Calculated properties

Compound; Symmetry; System; Theory; Remark; Result
interstitial Ta in amorphous Ru50Ta50; -; relaxed from the largest voids, mean over sites; PBEsol on r²SCAN geometries; "not checked against measurements; a learned potential made the glass"; "formation energy in the Ta-rich limit (bulk Ta reference) 0.59 eV; solution energy at the transition state of the lowest-barrier hop (bulk Ta reference) 1.88 eV"
elementary step CNH* + * → CN* + H* on θ-CuAl2(001) with Al termination; -; -; optB88-vdW//rev-vdW-DF2; "not checked against measurements; the surface itself rearranges"; reaction energy for separately adsorbed reactants and products 0.02 eV
2×1-reconstructed Si(001), otherwise H-terminated; -; "reaction GeH3* + H* → GeH2* + H2(g) (elimination from an adsorbed fragment; the group's H leaves with the other site's H) at neighbouring atoms of two dimers in one row (Si-GeH3 and Si-H), 2.36 nm² cell"; RPBE//r²SCAN+rVV10; not checked against measurements; "activation energy 2.71 eV; reverse activation barrier measured from the adsorbed final state 1.75 eV"
Ti on Se's site in free-standing monolayer 2H-MoSe2; -; -; r²SCAN+rVV10; -; favored charge state with the Fermi energy at the gap centre 0.00 e
TiO2 (rutile phase, 8-f.u. supercell, 1 Ti replaced with Sn); -; (110) film clamped to the lattice of MoO2, space group Cm, the ideal rutile cell's axes a ≤ b; DFT (LDA); the same calculation in PBEsol on the r2SCAN+rVV10 structure missed its lab check; "optical relative permittivity parallel to a 6.18; ε∞ along b 6.18; optical-frequency dielectric constant for E ∥ c 7.60"
single F-for-O substitution in an amorphous oxide with cation composition In:Ga:Zn = 2:1:1; -; at an O site originally bonded to In at 2.10 Å, In at 2.17 Å, In at 2.19 Å, In at 2.38 Å; HISS; "a learned potential made the glass; not checked against measurements; one site in one model"; "ΔE_rxn of O vacancy filling (½F2 reference, charge 0 → +1, EF = EC, negative when favored) -4.32 eV; ΔE_rxn of O vacancy filling (½F2 reference, charge +2 → +1, EF = EC, negative when favored) -5.93 eV"
SiHCH3* on mixed Ru/Si-terminated RuSi(110) (CsCl structure); -; -; rev-vdW-DF2; -; "total net Bader charge summed over the adsorbate atoms 0.35 e; work function shift on adsorption at 1 adsorbate per 0.97 nm² -0.75 eV; highest-frequency harmonic mode of the adsorbate 3040 1/cm"
wurtzite CdSe; P6_3mc, No. 186; Sb substituting for Cd; HSE06 + a hydrogenic model with r²SCAN's band mass; spin-orbit coupling matters here, and is left out; "(0/1+) CTL above the VBM 1.57 eV; (0/1+) CTL below the CBM 0.02 eV"